Simulation summary

*CCHCHCHCO → *CCHCHCHC + *O on Rh(111) predosed with oxygen to 7.9 atoms nm⁻², in-plane cell area 1.01 nm² by optB88-vdW//rev-vdW-DF2 (remark: the same calculation in rev-vdW-DF2 missed its lab check on clean surfaces' barriers; the barrier may be too high, as the path starts above the reactants' lowest state; the layer rearranges into a higher form than its reference, and a lower one may exist; the search may have missed a lower arrangement of the layer) -> TS energy shift, covered minus clean surface, gas-referenced 2.54 eV
O-site Cl dopant in a-InGaZnO4, O site, original bond lengths 1.83 Å (Ga), 1.93 Å (Zn), 1.96 Å (Zn) by DFT-HSE06 (remark: a learned potential made the glass; not checked against measurements; one site in one model) -> energy of reaction of ½Cl2 with the oxygen vacancy of charge 0 to give a filled site of charge +1 (Fermi level at the bottom of the conduction band, negative if energetically favourable) -2.40 eV, energy of reaction of ½Cl2 with the oxygen vacancy of charge +2 to give a filled site of charge +1 (Fermi level at the bottom of the conduction band, negative if energetically favourable) -1.79 eV
free-standing (101) slab of tetragonal (P42/nmc) HfO2 with 6 cation layers, Miller indices refer to a 3.6 × 3.6 × 5.2 Å cell, 1×2 supercell, clean surfaces by one-shot HSE06 on r²SCAN+rVV10 orbitals and geometries (remark: this method missed its lab check; it may have no barrier to the lower form; only metastable; the k-mesh can miss a band edge) -> ionisation potential from the bulk valence band maximum averaged over the two faces 8.29 eV
an isolated pair of neutral Ne and P atoms, lowest electronic state found, the interaction energy over the bare nuclei's repulsion by scalar-relativistic r²SCAN (remark: not checked against measurements) -> screening function at an interatomic distance of 0.35 Å 0.162, screening function at an interatomic distance of 0.4 Å 0.133, screening function at an interatomic distance of 0.45 Å 0.113, screening function at an interatomic distance of 0.5 Å 0.0974, screening function at an interatomic distance of 0.6 Å 0.0725, screening function at an interatomic distance of 0.7 Å 0.0486
the gas-phase reaction PtBr → Pt + Br by a collision-limit estimate on PBE0-D3(BJ) (remark: not checked against measurements; spin-orbit coupling is treated only roughly; a ground state's spin is unsure) -> log10 of an upper bound on the high-pressure rate constant in s⁻¹ at 200 °C -13.8, log10 of an upper bound on the high-pressure rate constant in s⁻¹ at 300 °C -8.8, log10 of an upper bound on the high-pressure rate constant in s⁻¹ at 400 °C -5.3
isolated Br⁰–Pb⁰ atom pair, head-on impact, CM-frame energies, lowest electronic state obtained by scalar-relativistic PBE0 (remark: not checked against measurements) -> minimum internuclear distance at a collision energy of 300 eV 0.964 Å, minimum internuclear distance at a collision energy of 1000 eV 0.715 Å, minimum internuclear distance at a collision energy of 3000 eV 0.520 Å
bond-switching model of amorphous SiO2 at normal density, one triplet O2 molecule by transition-state theory on r²SCAN+rVV10 (remark: this method missed its lab check on average over such films; the glass is a bond-switching model; the search can miss sites where the gas takes an electron or reacts; uncertain by an order of magnitude or more; this model of silica is too open, and so too permeable) -> base-10 logarithm of the dilute-gas permeability P in mol/(m s Pa) at 25 °C, median across 5 cells -23.2, base-10 logarithm of the dilute-gas permeability P in mol/(m s Pa) at 200 °C, median across 5 cells -20.3, base-10 logarithm of the dilute-gas permeability P in mol/(m s Pa) at 400 °C, median across 5 cells -18.8, base-10 logarithm of the dilute-gas permeability P in mol/(m s Pa) at 900 °C, median across 5 cells -17.1
reaction (Cp)* → cyclo[CCHCHCHCH]* + H* on Ni-terminated δ-Ni2Si(100) (axes b < a < c) by RPBE//rev-vdW-DF2 -> intrinsic activation energy of the surface step, from the adsorbed reactant 1.07 eV
Y3Cu4Si4 (space group No. 71), structure optimized with r2SCAN, axes chosen so that c > b > a by DFT-HSE06 -> G/A (ballistic) across (001) 0.179 ×10¹⁵ S/m², G/A (ballistic) across (100) 0.297 ×10¹⁵ S/m², G/A (ballistic) across (010) 0.220 ×10¹⁵ S/m², G/A (ballistic) across (110) 0.294 ×10¹⁵ S/m², G/A (ballistic) across (101) 0.292 ×10¹⁵ S/m², G/A (ballistic) across (011) 0.223 ×10¹⁵ S/m²
hydrogenated amorphous silicon nitride (SiN:H) with 20% H (modelled as Si44N62H26), one NO molecule by PBE0-D3(BJ) on r²SCAN+rVV10 geometries (remark: not checked against measurements; the glass is a bond-switching model; the search can miss sites where the gas takes an electron or reacts; for the intact gas, which may also react with the glass; in some cells the gas is partly an ion, which semilocal DFT favours, or the gas reacts beyond the saddle, or some of the gas's spin passes to the glass) -> 5-cell median of the bottleneck energy on the easiest permeation path through the glass, relative to the permeant in vacuum 1.98 eV
an O vacancy in amorphous In-Ga-Zn oxide (In:Ga:Zn = 1:2:1), mean over 4 sites with 1 In + 1 Ga + 1 Zn around the O site by DFT-HSE06 (remark: a learned potential made the glass; probably too shallow; leaves out levels buried in the valence band) -> Ed − EC (filled KS defect level), q = 0 -1.86 eV
vitreous Zr2Al2O7, one H2O molecule, deepest energy well in a single cell, centered 1.09 Å from the closest atom of the undisturbed matrix, with a closest contact of 1.35 Å between H and O by r²SCAN on r²SCAN+rVV10 geometries (remark: not checked against measurements; a learned potential made the glass; bonds of the glass change; for the intact gas, which may also react with the glass) -> binding energy of the dissolved species in the host (free gas as zero, negative if bound) 0.17 eV
reaction TaCp(CO)4(g) + 3 Al(CH3)3(g) → Al3Ta(s) + CpH(g) + 5/2 C2H4(g) + 4 CO(g) + 4 CH4(g) by r²SCAN+rVV10//rev-vdW-DF2 (remark: this method missed its lab check, putting depositions too far uphill) -> electronic contribution to the reaction energy 2.76 eV, Gibbs reaction energy at 200 °C, all gases at 1 bar each -1.43 eV, Gibbs reaction energy at 300 °C, all gases at 1 bar each -2.25 eV, Gibbs reaction energy at 400 °C, all gases at 1 bar each -3.06 eV
amorphous indium gallium zinc oxide with an atomic ratio of In:Ga:Zn = 2:1:1, O atom (bonded to 1 In, 1 Ga and 2 Zn; 3.37 Å from the defect) at interstitial H (charge -1; as a hydroxyl; nearest metals Ga at 2.3 Å, Zn at 2.5 Å, In at 2.7 Å, In at 2.8 Å and Zn at 2.8 Å) by DFT-r2SCAN (remark: such values missed their lab check; a learned potential made the glass; it may ionize in a larger cell; metals trap two of the electrons, and in HSE06 such forms are almost never as stable as charge +1; includes a lasting rearrangement of the glass; the sign means little, as η is near 1) -> electric quadrupole coupling constant C_Q of the O-17 nucleus 0.99 MHz, electric field gradient asymmetry parameter 0.92
Mo (space group Im-3m), Rh on Mo's site by PBEsol + defect scattering theory -> Δρ0/c in the dilute limit 5.64 μΩ cm per at.%
gamma-titanium monohydride (space group No. 131) by rev-vdW-DF2 -> phonon cutoff frequency ν_max, excluding LO–TO splitting 1451 cm-1, zero-point energy 0.142 eV/atom, vibrational contribution to the molar entropy at 298 K, per mole of formula units 30.3 J/(mol K)
cubic diamond (carbon), substitutional calcium dopant, q = -1, 1 unpaired spin by DFT-r2SCAN -> calcium–carbon distance for the 2 closest carbon neighbors 1.90 Å, Ca–C bond-stretching stiffness for each of the 2 C atoms closest to Ca 25.4 eV/Å², calcium–carbon separation for the 3rd to 4th closest neighbouring carbon atoms 2.03 Å, spring constant for stretching between calcium and the 3rd to 4th closest carbon atoms 20.8 eV/Å²
Nb(110) with 7.3 F per nm² on its terrace, etch step *NbF4 + *F → NbF5(g) (the Nb is an adatom, and takes F from the terrace), 1.23 nm² cell by transition-state theory on rev-vdW-DF2//r²SCAN+rVV10 (remark: not checked against measurements; a higher saddle may lie on the way; the products lie above the transition state) -> decimal logarithm of the rate constant for surmounting the barrier (s⁻¹) at T = 25 °C 0.1, decimal logarithm of the rate constant for surmounting the barrier (s⁻¹) at T = 250 °C 5.5, decimal logarithm of the rate constant for surmounting the barrier (s⁻¹) at T = 600 °C 8.4
alpha-aluminum(III) oxide, defect pair of an aluminum monovacancy and carbon substituting for aluminum, charge +1, spin 3/2, about C1 symmetry, nucleus: O with 4 Al at 1.85 to 2.07 Å, 2.44 Å from the atom with the most spin by DD-PBE0 on HSE06 geometries (remark: a state with opposed spins is lower; the ground state is unsure) -> ¹⁷O A_iso -7.70 MHz, axial component of the ¹⁷O hyperfine tensor, (A∥ − A_iso)/2 -6.99 MHz, site spin magnetisation (Voronoi-cell integration) 0.118 electrons
gaseous C4F7O (SMILES F[C]1OC(F)(F)C(F)(F)C1(F)F) by ωB97M-V//ωB97X-D3(BJ) (remark: not checked against measurements) -> adiabatic electron affinity EA_ad 2.34 eV
amorphous Si3N4 with 4.3×10¹⁴ cm⁻² NH2 and 4.3×10¹⁴ cm⁻² NH, reaction [C11H19O2]* + Ru(EtCp)2 → EtCp* + [C11H19O2]Ru(EtCp) (Ru(EtCp)2 = bis(ethylcyclopentadienyl)ruthenium) at a full inhibitor layer of 2,2,6,6-tetramethyl-3,5-heptanedione (enol) (bound by Hthd + NH2* → C11H19O2* + NH3; 1.7 per nm²), 10 Pa gas pressure, 1.16 nm² cell by transition-state theory on rev-vdW-DF2//r²SCAN+rVV10 (remark: not checked against measurements; from a constrained structure, not a true saddle; its edge-sharing tetrahedra may be unusually reactive; one patch of a glass that a learned potential made; the slab has a lower form; with estimated vibrations) -> log10 of the forward rate constant from the adsorbed state (s⁻¹) at 250 °C -87.8
gaseous SiClI3, name: chlorotriiodosilane by CCSD(T)//ωB97X-D3(BJ) -> first vertical ionization energy 9.49 eV
Si(110), with one H on each top Si atom, after replacing 2.4 H per nm² by Br, 1.25 nm² cell by r²SCAN+rVV10 (remark: from a provisional projection) -> ICOHP(Br-Si), mean for added Br bonded to 1 Si -5.97 eV, mean ICOBI per Br–Si bond, added Br with 1 Si neighbours 0.88
slab model of the antipolar orthorhombic Pbca ZrO2 (100) surface (free-standing, 6 cation layers), Miller indices refer to a 10.1 × 5.3 × 5.1 Å cell, 2×1 supercell, clean surfaces by HSE06 on r²SCAN+rVV10 geometries (remark: not checked against measurements; the k-mesh can miss a band edge) -> electron affinity E_vac − EC (bulk EC, avg. of both faces) 3.51 eV